[r²SCAN] CoPd2Te2 in Ibam: D_calc = 9.53 g/cm3, energy relative to competing phases = 72 meV per atom, E_coh per atom = 3.72 eV/atom, DOS at the Fermi level = 0.39 per eV per atom
[G0W0@r2SCAN, before the exciton] tetragonal BH4KO4 in I4_1/a: computed QP gap Eg (G₀W₀, no e–h interaction) = 9.10 eV
[r²SCAN] orthorhombic Au7In2Pt in Amm2, non-spin-polarized: atomic volume = 17.9 A^3/atom
[r²SCAN] trigonal LaNaNi2O6 in P3m1: computed band-gap energy = 1.58 eV
[r2SCAN+rVV10] trigonal ClCrSe in P-3m1: magnetization M = 1.00 μB per atom
[an optimally tuned hybrid with spin-orbit coupling] cubic Cs2F6InNa in Fm-3m: computed band-gap energy = 10.48 eV
[r2SCAN+U] Li5Ni8Al5O18 in Cm: atomic volume = 8.7 A^3/atom
[LAK] monoclinic ordered Sr0.5Ca2.5P2 in C2: D_calc = 2.27 g/cm3, energy relative to competing phases = 63 meV per atom
[r²SCAN] cubic AcO6Ra2Sb in Fm-3m: atomic volume = 17.4 A^3/atom
[r²SCAN] rhombohedral AcMoO3 in R-3c: magnetization M = 0.00 μB per atom
[r2SCAN+rVV10] rhombohedral Br9Cs3W2 in R3m: computed minimum direct energy gap = 1.84 eV
[r²SCAN] tetragonal CaRuSi in P4/nmm: heat of formation = -0.72 eV/atom
[GGA-PBE] tetragonal IrLiO6Sr2 in I4/m: magnetization M = 0.00 μB per atom
[r2SCAN+D3] orthorhombic SSeZr in Pnma: heat of formation = -1.68 eV/atom
[HSE] rhombohedral CoI3O9 in R3: computed minimum direct energy gap = 4.18 eV, computed E_gap with SO coupling = 3.97 eV
[r²SCAN] orthorhombic GeH3Rb in Pnma: D_calc = 2.87 g/cm3, energy relative to competing phases = -37 meV per atom, E_coh per atom = 2.52 eV/atom
[HSE] KAuO in I4/mmm: computed minimum direct energy gap = 3.04 eV
[r²SCAN] triclinic F5TeTl in P1: computed band-gap energy = 5.12 eV
[r²SCAN] monoclinic B3Ca2H13 in C2: atomic volume = 9.6 A^3/atom
[r2SCAN+U] monoclinic Cr2O5P in C2/c: D_calc = 4.11 g/cm3, energy relative to competing phases = 43 meV per atom
[r²SCAN] Ag2SbF6 in F-43m, no spin: heat of formation = -1.88 eV/atom
[PBE0] orthorhombic F5RbSi in Pna2_1: computed band-gap energy = 10.18 eV
[r²SCAN] hexagonal GeSn3Zr5 in P6_3/mcm: magnetization M = 0.00 μB per atom
[r2SCAN+U] rhombohedral F6ScV in R-3 (remark: the magnetic order is undecided): largest atomic magnetic moment = 1.54 Bohr magnetons, saturation magnetisation μ_0M_s = 0.21 T, energy of the lowest non-ferromagnetic order relative to the ferromagnetic state = 0.0 meV per magnetic atom
[r²SCAN] MgV2H6 in R-3m: atomic volume = 6.6 A^3/atom
[HSE] triclinic BiClF6Rb in P-1: computed minimum direct energy gap = 2.35 eV
[HSE] monoclinic ordered In0.4Al0.6Sb0.2As0.8 in C2: computed band-gap energy = 1.67 eV
[r2SCAN+U] spinel Cl4Li2Mn: D_calc = 2.41 g/cm3, energy relative to competing phases = 28 meV per atom
[r²SCAN] ZrMnPd2 in Fm-3m: D_calc = 8.80 g/cm3, energy relative to competing phases = 48 meV per atom, E_coh per atom = 4.85 eV/atom, DOS at the Fermi level = 0.68 per eV per atom
[r2SCAN with independent particles and HSE06's gap, where absorption reaches 1 per μm] K2NiF4-type Ba2O4Pb, gap: HSE06, wavelength: 589, thickness: 500 (remark: by direct transitions alone, 0.70 eV above the indirect gap): photon energy at which the absorption coefficient reaches 1 μm⁻¹ = 3.13 eV
[r²SCAN] NaV2Br2Cl4 in Pnn2: largest atomic magnetic moment = 2.21 Bohr magnetons, saturation magnetisation μ_0M_s = 0.28 T, Fermi-level spin polarization magnitude = 100 %, energy of the lowest non-ferromagnetic order relative to the ferromagnetic state = 12 meV per magnetic atom
[r2SCAN+rVV10] TlGeTe2 in C2/m: atomic volume = 34.6 A^3/atom